Task: estimate the DFT-PBEsol result for monoclinic ZrSn2GeSi2N8 [Pm] (remark: doubtful: the cell and its end members may not have kept one structure).
Answer: ΔH_mix relative to Sn3GeSi2N8 (Pm) and Zr3GeSi2N8 (Pm) 0.409 meV atom⁻¹